First-principles data

Crystal	System	Functional	Remark	Result
ZrSSe (Se-Zr-S upward) on SnS2, AbC AcB stacked heterobilayer	stacking sequence read from the bottom up, capital letters denote anions, lattice-matched by strain	rev-vdW-DF2	not checked against measurements	electrostatic potential step (vacuum above minus below) 141.7 mV; interlayer shear mode of rigid layers 15.6 cm-1; interlayer breathing mode of rigid layers 33.8 cm-1
a bilayer of ZrSSe (S-Zr-Se from the bottom) on ZrS2 midway between AbC AbC and AbC BcA stacking	sites lettered from the bottom, anions in capitals, strained to a common lattice	optB86b-vdW	not checked against measurements	electrostatic potential step (vacuum above minus below) -11.1 mV